Calculated properties

According to DFT (r2SCAN), Ag₂Rb₅KBr₄ (space group C2/m, #12) (under uniaxial strain of -2.25% in the [100] direction, other dimensions fixed) has a m_e* of 0.69 m₀.

According to hybrid DFT (HSE06), h-tungsten(VI) oxide (space group P6/mmm, #191) (-1% isotropic strain within the (112̄0) plane) has a m_e* of 0.28 m₀. In the lab, unstrained WO3 (P21/c) shows an electron mass of 0.9 m_e (298 K, approximate value).

According to TASK, krypton (Kr) (space group P6₃/mmc, #194) ([11̄00] axis strained uniaxially by -1%) has a m_e* of 0.53 m₀. In the lab, unstrained Kr (solid, Fm-3m) shows an electron mass of 0.5 m_e (from Wannier series of methyl iodide impurity, impurity absorption spectra).

At the r2SCAN+D3(BJ) level, InHgTeI (space group P3m1, #156) ((0001) in-plane biaxial strain of +1.6%, no out-of-plane cell relaxation) shows a m_e* of 0.14 m₀.

According to rMS-RPBEl, AgRbSiCl₆ (space group P312, #149) has a m_e* of 0.89 m₀.

At the DFT-PBEsol level, BaSr2Ti3O9 (space group P-3m1) (+1.6% biaxial strain in the (0001) plane) shows a m_e* of 0.56 m₀.

According to DFT (r2SCAN), sulphur dioxide (SO₂) (space group Aea2, #41) (at a pressure of 3 GPa) has a m_e* of 1.97 m₀.

According to PBEsol+SOC, UBi2O6 (space group P-3m1) (+3% biaxial strain in the (0001) plane) has a m_e* of 8.72 m₀.

At the rVV10 level, C₈H₂₀Cl₄Se₂Sn (space group P2₁/c, #14) (at a pressure of 1 GPa) shows a m_e* of 1.61 m₀.

At the DFT (r2SCAN) level, SnGe2O4 (space group Pmc21) shows a m_e* of 0.63 m₀.

According to mBEEF, InAg₂AsS₄ (space group Aem2, #39) (remark: doubtful) has a m_e* of 0.79 m₀.

At the mTASK level, Li₂BaGeS₄ (space group I4̄2m, #121) shows a m_e* of 0.51 m₀.

According to DFT-PBEsol, magnesium metagermanate (MgGeO₃) (space group Pbca, #61) (-0.75% isotropic strain within the (001) plane) has a m_e* of 0.36 m₀.

According to hybrid DFT (HSE06), Cu₃K₂RbP₂ (space group R3̄m, #166) has a m_e* of 0.41 m₀.

According to DFT-PBEsol, BaIn2SnO6 (space group R-3) (on the lattice of SrIn2SnO6) has a m_e* of 0.34 m₀.

According to DFT (LDA), alpha-germanium selenide (space group Pnma, #62) ([010] axis strained uniaxially by -1.5%) (remark: doubtful) has a m_e* of 0.24 m₀.

At the DFT (LDA) level, CaIn₂F₄ (space group I4/mmm, #139) shows a m_e* of 0.32 m₀.

According to LDA+SOC, SnTiS₄ (space group I4̄, #82) has a m_e* of 0.64 m₀.

According to vdW-DF-C09, lanthanum lutetium oxide (LaLuO₃) (space group P3m1, #156) (-0.8% isotropic strain within the (112̄0) plane) has a m_e* of 1.12 m₀.

According to DFT (r2SCAN), TiSi₃O₈ (space group P2/m, #10) (+1.5% isotropic strain within the (001) plane) (remark: doubtful) has a m_e* of 1.22 m₀.

At the r2SCAN+D3(BJ) level, C8H8Br4 (space group P21/c) (at 1 GPa) (remark: doubtful) shows a m_e* of 2.22 m₀.

At the r2SCAN+D3(BJ) level, CaS₂C₂O₆Cl₆ (space group R3̄, #148) shows a m_e* of 1.56 m₀.

At the r2SCAN+D3(BJ) level, C₄H₂₀B₄F₂N₂O₆ (space group P1̄, #2) (at a pressure of 3 GPa) shows a m_e* of 2.55 m₀.

At the HSE06+D3 level, C6Br4O6Ru2 (space group C2/m) (+3.6% shear strain between [100] and [010]) shows a m_e* of 3.38 m₀.

At the TASK level, Te2Se (space group P63mc) (+3% uniaxial strain along [0001], other dimensions held) shows a m_e* of 0.18 m₀.

According to DFT-PBEsol, AlAg₂NaCl₆ (space group R3, #146) ((101̄0) in-plane biaxial strain of +2.4%, no out-of-plane cell relaxation) has a m_e* of 0.33 m₀.

According to DFT (LDA), B₆NP₅ (space group Pmm2, #25) ((001) in-plane biaxial strain of +3%, no out-of-plane cell relaxation) has a m_e* of 0.44 m₀.

At the DFT (LDA) level, Al₂In₃B₃P₈ (space group P222, #16) (-1% isotropic strain within the (010) plane) shows a m_e* of 0.38 m₀.

According to DFT (r2SCAN), Al₄InP₄Sb (space group R3m, #160) ((0001) in-plane biaxial strain of +3%, no out-of-plane cell relaxation) has a m_e* of 0.38 m₀.

At the DFT (r2SCAN) level, MoLaN₃ (space group P2₁/m, #11) (+1% isotropic strain within the (001) plane) shows a m_e* of 1.17 m₀.

According to DFT (r2SCAN), Cu2CdSnSeS3 (space group P1) (on the lattice of Cu2CdGeSeS3) has a m_e* of 0.08 m₀.

At the DFT (LDA) level, Si₂HCl₅ (space group P2₁/c, #14) ([001] axis strained uniaxially by +1.2%) shows a m_e* of 2.37 m₀.